{"compound": "Mg7Na2K5H8F13", "space_group": "P-4m2", "system": "carriers: holes", "method": "HSE06 with spin-orbit coupling where it matters, at 300 K", "density of states effective mass of holes calculated with the HSE06 hybrid functional [m0]": 1.10}
{"compound": "GaMo2Nb", "space_group": "P42/mmc", "method": "DFT-r2SCAN", "atomic volume [Å3/atom]": 16}
{"compound": "BeZr4SiB6", "space_group": "Pmm2", "method": "DFT-r2SCAN", "intrinsic resistivity at 300 K [μΩ·cm]": 10}
{"compound": "NiMgH3", "space_group": "Pm-3m", "method": "DFT-PBEsol", "enthalpy of formation [eV per atom]": -0.2}